Computed values

Crystal	Space group	Case	Method	Remark	Result
amorphous In-Ga mixed oxide with a molar In-to-Ga ratio of 2:1	-	O atom (bonded to 2 In and 1 Ga; 2.69 Å from the defect) at interstitial H (charge -1; as H on metal; nearest metals Ga at 1.8 Å, In at 1.8 Å, In at 2.9 Å, Ga at 3.0 Å and Ga at 3.3 Å)	DFT (r2SCAN)	not checked against measurements; a learned potential made the glass; usually not the lowest form at this charge; without the cell's charged background, about 0.2 eV higher per unit of positive charge; with the core hole its sign may differ	initial-state ΔBE(O 1s) vs. the O mean in the defect-free film -0.14 eV; initial-state chemical shift of the O 1s XPS binding energy from the same atom's defect-free value -0.06 eV
zinc-blende GeSi	-	gold interstitial defect (Au_i), atoms exchanged with reservoirs of the pure elements	hybrid DFT (HSE06)	a lower state may be missing; not checked against measurements	ΔH_f (E_F = E_VBM + E_g/2) 2.86 eV; defect charge state q (E_F at midgap) 1 e; formation energy E_f of the defect with charge +1 for a Fermi level at the top of the valence band 2.31 eV; formation energy E_f of the defect with charge 0 for a Fermi level at the top of the valence band 3.08 eV
Mo(NH2)I3* dissociation to MoI3* + NH2* on β-Mo2N(001) (Mo/N termination)	-	-	harmonic transition-state theory on r²SCAN+rVV10//rev-vdW-DF2	the same calculation in rev-vdW-DF2 missed its lab check on barriers; the program warned about an electronic state; further bonds break past the saddle	log10 of the reverse rate constant in s⁻¹ at 300 °C, per site at unit coverages 9.5
orthorhombic TiSi2 (titanium disilicide)	Cmcm, No. 63	freestanding [100]-oriented nanowire, 0.55 nm in diameter,, 6 atoms per unit cell, composition Ti2Si4, T = 300 K, transport along the wire axis	RPBE on rescaled r²SCAN geometries	not checked against measurements; very sensitive to the Fermi level	Sharvin conductance at a Fermi-level offset of -0.2 eV 3.68 G₀; Sharvin conductance at a Fermi-level offset of -0.1 eV 3.23 G₀; Sharvin conductance at a Fermi-level offset of +0.1 eV 2.19 G₀; Sharvin conductance at a Fermi-level offset of +0.2 eV 2.88 G₀